Calculated properties

- Cd2Hg2ZnSe3S2 (Cm), -1% biaxial strain in the (100) plane: DFT (r2SCAN) strain energy 1.368 meV per atom, average in-plane stress (tensile positive) -0.770 GPa
- Ir4CoAl5 (P4/mmm), (001)-plane biaxial strain: -1.2%: SevenNet-0 (machine-learned potential) strain energy 0.696 meV per atom, average in-plane stress (tensile positive) -0.773 GPa
- ZrGeO4 (P4/nbm), under biaxial strain of +2% in the (001) plane, other dimensions fixed: DFT-PBEsol strain energy 12.94 meV per atom, average in-plane stress (tensile positive) 9.663 GPa
- Hf5Al2N3 (R-3m), -0.5% uniaxial strain along [11-20]: PET-MAD-S 1.6 (machine-learned potential) strain energy 0.321 meV per atom, longitudinal stress in uniaxial tension (+) or compression (−) -1.364 GPa
- Rh2Ni3 (Immm), +0.75% biaxial strain in the (001) plane: PET-OMat-S (machine-learned potential) strain energy 1.435 meV per atom, average in-plane stress (tensile positive) 2.498 GPa
- Nb3MoRu2 (P4/mmm), uniaxial [001] strain of +0.75%: revTPSS strain energy 0.659 meV per atom, longitudinal stress in uniaxial tension (+) or compression (−) 2.159 GPa
- BaAgBi (P6_3/mmc), (11-20)-plane biaxial strain: +3%: MACE-MPA-0 (machine-learned potential) strain energy 9.634 meV per atom, average in-plane stress (tensile positive) 1.436 GPa
- AuInGeSe2S2 (C2), uniaxial [100] strain of +0.8%: DFT-PBEsol strain energy 0.369 meV per atom, longitudinal stress in uniaxial tension (+) or compression (−) 0.676 GPa
- CaPb3Ge2O8 (C2), uniaxial [010] strain of -1%: DFT (r2SCAN) strain energy 0.553 meV per atom, longitudinal stress in uniaxial tension (+) or compression (−) -1.186 GPa
- Co5In2Ni (R3m), (10-10)-plane biaxial strain: +2%: PET-OMat-S (machine-learned potential) strain energy 5.398 meV per atom, average in-plane stress (tensile positive) 3.111 GPa
- Ti3Cu (Pm-3m), (110)-plane biaxial strain: +0.5%: SevenNet-0 (machine-learned potential) strain energy 0.303 meV per atom, average in-plane stress (tensile positive) 0.621 GPa
- Rh5Sn3 (Cmmm), under biaxial strain of -3.6% in the (001) plane, other dimensions fixed: DFT (r2SCAN) (remark: doubtful) strain energy 63.27 meV per atom
- Mo4Rh8Co3Ni (Cm), +2% biaxial strain in the (010) plane, other dimensions held: MACE-MPA-0 (machine-learned potential) strain energy 20.45 meV per atom, average in-plane stress (tensile positive) 11.29 GPa
- hexagonal diamond Si, (11-20)-plane biaxial strain: -3.6%: DFT (r2SCAN) strain energy 38.27 meV per atom, average in-plane stress (tensile positive) -8.581 GPa
- D03 Fe3Al, uniaxial [110] strain of -0.75%: PET-OMat-S (machine-learned potential) strain energy 0.091 meV per atom, longitudinal stress in uniaxial tension (+) or compression (−) -0.388 GPa
- Sb4S3Se3, sheet, +2% biaxial strain in its plane: PET-MAD-S 1.6+D3(BJ) (machine-learned potential) strain energy 3.473 meV per atom, average in-plane stress (tensile positive) 0.730 N/m
- Sc5CuSe6S2 (R3m), under biaxial strain of +1% in the (0001) plane, other dimensions fixed: DFT-PBEsol strain energy 1.923 meV per atom, average in-plane stress (tensile positive) 1.458 GPa
- PtPd3Ni4 (I4/mmm), (001)-plane biaxial strain: +1.5%: EAM (force field) strain energy 1.957 meV per atom, average in-plane stress (tensile positive) 1.542 GPa
- In3GaPAs3 (Cm), (001)-plane biaxial strain: +2%: DFT-PBEsol strain energy 5.921 meV per atom, average in-plane stress (tensile positive) 1.916 GPa
- Mg2Sc6O (Fm-3m), (001)-plane biaxial strain: -2.4%: MACE-MPA-0 (machine-learned potential) strain energy 5.357 meV per atom, average in-plane stress (tensile positive) -1.831 GPa
- In2Al5P5Sb2 (R3m), uniaxial [11-20] strain of -1.5%: PET-OMat-S (machine-learned potential) strain energy 1.606 meV per atom, longitudinal stress in uniaxial tension (+) or compression (−) -1.356 GPa
- CrB-type NbB (Cmcm), (001)-plane biaxial strain: +1.5%: PET-MAD-S 1.6 (machine-learned potential) strain energy 8.717 meV per atom, average in-plane stress (tensile positive) 8.025 GPa
- BaSr2Ti3O9 (P-3m1), +2.4% uniaxial strain along [11-20], other dimensions held: rigid-ion Morse (force field) strain energy 6.549 meV per atom, longitudinal stress in uniaxial tension (+) or compression (−) 6.918 GPa
- Heusler FeCo2Ge (Fm-3m), -3% biaxial strain in the (110) plane, other dimensions held: SevenNet-l3i5 (machine-learned potential) strain energy 29.75 meV per atom, average in-plane stress (tensile positive) -14.56 GPa
- SrTa2O6 (C2/m), (100)-plane biaxial strain: +1%: SevenNet-l3i5 (machine-learned potential) strain energy 1.639 meV per atom, average in-plane stress (tensile positive) 1.720 GPa
- Ba3Sr5Ti8O24 (P4/mmm), (110)-plane biaxial strain: +3%: PET-OMat-S+D3(BJ) (machine-learned potential) strain energy 21.02 meV per atom, average in-plane stress (tensile positive) 8.651 GPa
- Nb2Co7 (C2/m), (100)-plane biaxial strain: +1.6%: MACE-MPA-0 (machine-learned potential) strain energy 4.447 meV per atom, average in-plane stress (tensile positive) 2.370 GPa
- Cd5ZnS3Se3 (P3m1), -2.25% biaxial strain in the (10-10) plane: Stillinger-Weber (force field) strain energy 10.18 meV per atom, average in-plane stress (tensile positive) -2.904 GPa
- PtNiGe2 (Pm), +1.2% biaxial strain in the (100) plane: PET-OMat-S (machine-learned potential) strain energy 2.512 meV per atom, average in-plane stress (tensile positive) 2.118 GPa
- rock-salt SnTe (Fm-3m), +1.5% uniaxial strain along [111], other dimensions held: TM strain energy 0.946 meV per atom, longitudinal stress in uniaxial tension (+) or compression (−) 0.809 GPa
- Ga4As3Bi (P-43m), +1.5% shear strain between [001] and [110]: DFT-PBEsol (remark: doubtful: the k-mesh, or the interpolation on it, may be too coarse) strain energy 0.553 meV per atom, shear stress 0.560 GPa
- V5Al4 (I4/mmm), (110)-plane biaxial strain: -1%: MACE-MPA-0 (machine-learned potential) strain energy 1.767 meV per atom, average in-plane stress (tensile positive) -2.054 GPa